Computed values

With rev-vdW-DF2, we obtain for the band of the Si-O stretch of OH bonded to Hf and Si (mixed with the motion of the slab's own bonds; one mode per cell) at the reacting site after the step Hf-O-H* + SiCl4 → Hf-O-SiCl3* + HCl (earlier: HfCl4 binds at O-H and loses Cl as HCl, then H2O replaces the grafted group's Cl with OH, releasing HCl (three times)) on α-cristobalite SiO2(101) with a single-silanol density of 4.9 nm⁻² (1.6 nm² cell) (remark: the product may have lower forms) an average bond length for the stretching mode of 1.686 Å.